Q: What does HSE06+D3 give for a sheet of rhombohedral Sr<sub>2</sub>TeBr<sub>2</sub> in R-3m (3-layer stack)?
A: The EA is 2.69 eV.

Q: What does AM05 give for orthorhombic Rb<sub>2</sub>TlBr<sub>3</sub> in Immm (remark: doubtful)?
A: The hole effective mass m<sub>h</sub>* harmonically averaged over directions is 1.164 mₑ.